Computed values

## L12-ordered Fe$_{3}$Pt, (111) surface, 8.5 Å thick
DFT-PBEsol results
net magnetization: 2.14 μ_B/atom